First-principles data

Within r²SCAN, MgC2 [C2/m] is found to have an average of the 9 shortest interatomic distances from the Mg site of 2.477 Å.